Simulation summary

Crystal	Space group	Case	Functional	Remark	Ionization energy [eV]
K3OCl	Pnma	(100) surface, ending in 2 K over Cl, from the bulk band edges	HSE06	The ionisation energy lies outside the usual range, so it may be wrong	2.0
RuGa3	P42/mnm	(001) face, outermost layer a half layer of Ga, subsurface RuGa, from the bulk band edges	HSE06	-	4.5